Calculated properties

* monoclinic LuNiF₅ (space group C2/c, #15): DFT (PBEsol) (remark: doubtful) electron band mass 4.26 m0
* Y6ScGaN8 (space group P2/m): DFT (PBEsol) (remark: doubtful: the gap is so narrow that the bands may be inverted) electron band mass 0.17 m0
* LiAgScAlSe4 (space group Aem2): DFT (PBEsol) electron band mass 0.34 m0
* RbAsS3 (space group Immm): r2SCAN meta-GGA electron band mass 0.99 m0
* HfPtS4 (space group P2/m): rev-vdW-DF2 electron band mass 0.42 m0
* orthorhombic tridymite (silicon(IV) oxide) (space group C222₁, #20), -1% strain applied along the [100] axis: r2SCAN meta-GGA electron band mass 0.55 m0 [experiment: SiO2 (amorphous): electron mass 0.5 m_e (film, tunnelling effective mass, thermally grown thin oxide, Fowler-Nordheim tunnelling)]
* orthorhombic indium orthotantalate (space group Cmcm, #63), (001) plane strained biaxially by -0.8%: r2SCAN meta-GGA electron band mass 0.57 m0
* rhombohedral InGaAl₂P₄ (space group R3m, #160): AM05 electron band mass 0.36 m0
* triclinic C₄H₆N₄O₃Se₂ (space group P1̄, #2): HISS electron band mass 2.38 m0
* K3SeO4F (space group P-43m): DFT (PBEsol) electron band mass 0.65 m0
* monoclinic CuAl₂S₃I (space group Cm, #8): HSE06 hybrid DFT (remark: doubtful) electron band mass 0.51 m0
* ZrPtS4 (space group P2/m), -1% uniaxial strain along [001]: rVV10 electron band mass 0.43 m0
* rhombohedral C₃H₁₂AlN (space group R3m, #160): rVV10 (remark: doubtful) electron band mass 1.75 m0
* monoclinic RbInI₄O₁₂ (space group C2, #5): SOGGA electron band mass 1.86 m0
* orthorhombic Bi₂TeO₆ (space group Cmce, #64), pressurized to 9 GPa: SG4 electron band mass 0.47 m0
* monoclinic Rb₂SrSn₂S₄ (space group C2/m, #12): DFT (PBEsol) electron band mass 0.39 m0